Calculated properties

Sc3BiTe2 in I4/mmm by PBEsol -> volume 25.0 Å^3/atom
Y2NiPdAs2 in Pmc21, orthorhombic by SevenNet-l3i5 (machine-learned potential) -> volume 19.5 Å^3/atom